monoclinic Li2Cd2O3 (space group C2/m); r2SCAN; energy above the convex hull 55 meV/atom; E_coh 3.49 eV per atom; density 5.77 g/cm^3
monoclinic TlAgHfSe2S (space group P2_1/m); r2SCAN+rVV10; E_f -1.00 eV per atom
Y4CuGa12 (space group Im-3m); r2SCAN; ε2 at 3 eV excluding the intraband (Drude) term 14; ε2 at 5 eV excluding the intraband (Drude) term 7.0
tetragonal Pd3Au4Bi (space group I4/mmm); r2SCAN; CIE L* 83; CIELAB a* 0.00; yellowness (b*) 5; CIELAB chroma C* 5